First-principles data

1. MnSb2O6 (space group P-31m): r2SCAN+U shifted to the HSE06 gap direct absorption onset at α = 1 μm⁻¹ 3.92 eV, calculated onset energy in excess of the band gap Eg 0.93 eV, direct absorption onset at α = 10 μm⁻¹ 4.75 eV, α at 589 nm (direct transitions only) 0.00 per μm, limiting efficiency of a 0.5-micrometre-thick solar cell based on the direct absorption spectrum 1.1 %
2. tetragonal ZnTiZr2N (space group P4/mmm, #123): r2SCAN interband ε2 at 0.5 eV 27, interband ε2 at 0.75 eV 29, interband ε2 at 1 eV 26, interband ε2 at 1.25 eV 21, interband ε2 at 1.5 eV 21, interband ε2 at 2 eV 21
3. rhombohedral Al8ZnNi6 (space group R-3, #148): r2SCAN bare conduction-electron plasma energy Ep 5.09 eV, lowest principal unscreened plasma frequency 4.37 eV, lowest bulk plasmon energy 17.11 eV, total solar absorptance of an opaque surface 44 %, fraction of daylight transmitted by a 10-nm-thick film 32 %, spectral extent of optical hyperbolicity 0.00 eV
4. orthorhombic WMg3N3 (space group Cmcm, #63): r2SCAN CIELAB lightness L* 65, CIE 1976 a* coordinate 0.00, b* (CIELAB color) -2, chroma C* 2
5. BaCaPdAu (space group R3m): r2SCAN volume-normalized absorption cross section of a small nanosphere in water (400–700 nm) 27 μm²/μm³, volume-normalized absorption cross section of a small nanosphere in water (700–1350 nm) 6.8 μm²/μm³
6. orthorhombic BaNa5Cl7 (space group Cmcm, #63): r2SCAN+rVV10 energy above the convex hull 25 meV atom⁻¹, E_coh 3.64 eV per atom, crystallographic density Dx 2.70 g/cm³
7. LaTa7O19 (space group P-6c2): r2SCAN occupation n_5d per La atom 1.0, mean energy of the filled lanthanum 5d states measured from the valence band edge -2.83 eV, occupation n_4f per La atom 0.2, mean energy of the filled lanthanum 4f states measured from the valence band edge -1.74 eV, occupation n_5d per Ta atom 2.3, mean energy of the filled tantalum 5d states measured from the valence band edge -3.75 eV
8. rhombohedral Al7Ag2LaCa2 (space group R-3m, #166): r2SCAN mean atomic volume 20.5 A^3/atom
9. orthorhombic Pd2CrSi3 (space group Pmc2_1, #26): r2SCAN N(EF) 0.19 per eV per atom
10. orthorhombic AlZnCa2 (space group Amm2, #38): r2SCAN interband ε2 at 0.5 eV 42, interband ε2 at 0.75 eV 40, interband ε2 at 1 eV 33, interband ε2 at 1.25 eV 31, interband ε2 at 1.5 eV 20, interband ε2 at 2 eV 9.5
11. AgHg6F12 (space group R-3): r2SCAN real part ε1 of the complex permittivity for 633 nm light 1.5, imaginary part of the relative permittivity at 633 nm 0.43
12. VPd4Au (space group Pmmm): r2SCAN D(EF) with spin-orbit interaction 0.60 per eV per atom
13. orthorhombic CoYbC2 (space group Amm2, #38): r2SCAN interband ε2 at 0.5 eV 28, interband ε2 at 0.75 eV 25, interband ε2 at 1 eV 24, interband ε2 at 1.25 eV 18, interband ε2 at 1.5 eV 14, interband ε2 at 2 eV 13
14. (C2H6OS)(CHBr3) (space group Cc): r2SCAN r2SCAN band gap without spin-orbit coupling 3.37 eV
15. trigonal VTlAsI6 (space group P312, #149): r2SCAN+U+rVV10 separation of the two highest valence bands in the VBM spin channel 0.01 eV
16. Ba2TaWO6 (space group Fm-3m): r2SCAN+U occupation n_2p per O atom 5.0, mean energy of the filled oxygen 2p states measured from the valence band edge -4.59 eV
17. orthorhombic AuAgCa2 (space group Amm2, #38): r2SCAN ΔHf -0.58 eV per atom
18. monoclinic C10H12O4 (space group P2_1/c, #14): r2SCAN+rVV10 occupation n_2p per C atom 2.7, mean energy of the filled carbon 2p states measured from the valence band edge -4.10 eV, occupation n_1s per H atom 0.7, mean energy of the filled hydrogen 1s states measured from the valence band edge -4.32 eV, occupation n_2p per O atom 4.5, mean energy of the filled oxygen 2p states measured from the valence band edge -3.07 eV
19. trigonal AlInPd4La2 (space group P-3m1, #164): r2SCAN occupation n_5d per La atom 2.0, occupied La 5d band centre relative to EF -2.48 eV, occupation n_4f per La atom 0.2, occupied La 4f band centre relative to EF -2.37 eV, occupation n_4d per Pd atom 9.3, occupied Pd 4d band centre relative to EF -3.31 eV
20. triclinic Mn5OF11 (space group P1, #1): r2SCAN+U shifted to the HSE06 gap refractive index in the long-wavelength limit 1.92, ε∞ 3.70, refractive index at 589 nm 2.00, zero-frequency electronic birefringence Δn(0) 0.348, birefringence at 589 nm 1.086, direct absorption onset at α = 1 μm⁻¹ 1.61 eV
21. hexagonal Ga3PtCa3Ge2 (space group P-62m, #189): r2SCAN interband ε2 at 3 eV 12, interband ε2 at 5 eV 7.9
22. Pd6Au2In (space group C2/m): r2SCAN R(450 nm) 57 %, R(550 nm) 62 %, R(633 nm) 65 %, R(650 nm) 65 %
23. cubic WTaO6 (space group Fm-3m, #225): r2SCAN magnitude of the O spin magnetic moment with spin-orbit coupling 0.18 μ_B, total spin mag. moment incl. SO coupling 1.00 μB per formula unit
24. monoclinic Tc2O5 (space group C2/c, #15): r2SCAN ΔHf -1.54 eV per atom